Task: estimate the r2SCAN+rVV10 result for CrTe₂I in C2/m, No. 12.
Answer: largest single-site spin moment (m_max) 3.328 Bohr magnetons